Computed values

Compound & Space group & System & Theory & Remark & Result \\
\hline
InGaZnO4 in a low-density amorphous state at 4.75 g/cm³ & - & H atom (neighbours Ga at 1.66 Å (which has 4 O), Zn at 1.84 Å (4 O); nearest O at 2.49 and 2.62 Å) at an O vacancy holding one H (charge -1; as H on metal; the missing O was bonded to 1 In, 1 Ga and 2 Zn; nearest metals Zn at 1.7 Å, Ga at 2.0 Å, Zn at 2.3 Å, In at 2.5 Å and Zn at 3.2 Å) & HSE06 on r2SCAN geometries & such values missed their lab check, which had only other elements; a learned potential made the glass; it may ionize in a larger cell; metals trap two of the electrons, and in HSE06 such forms are almost never as stable as charge +1 & C_Q (e²qQ/h) of ²H 0.071 MHz; quadrupolar asymmetry 0.09 \\
alpha-quartz silica & P3221 & defect pair of hydrogen in an interstitial position and hydrogen in an interstitial position, spin magnetic moments of 1 and 0 μB in charge states -1 and -2, respectively & DD-r2SCAN & one charge is never the lowest (negative U); the pair isn't bound at some charges; such values missed their lab check & E_em^vert (e⁻ capture, initial q = -1) 0.24 eV; vertical excitation energy from the defect level to the CBM, initial charge state -2 5.70 eV; vertical emission energy for radiative capture of a hole by the defect in charge state -2 4.88 eV; vertical photoionisation energy for hole release from charge state -1 10.34 eV \\